Calculated properties

| Formula | System | Theory | Remark | IIR per cell (E ⊥ surface) [km/mol] |
|---|---|---|---|---|
| α-cristobalite SiO2(101) with a single-silanol density of 4.9 nm⁻² | band of the O-H stretch of OH bonded to Si (one mode per cell) at the reacting site after the step O-HfCl3* + tBuOH → O-HfCl2(OtBu)* + HCl (earlier: HfCl4 binds at O-H and loses Cl as HCl), 1.6 nm² cell | r2SCAN+rVV10 | not checked against measurements; the product may have lower forms | 4.7 |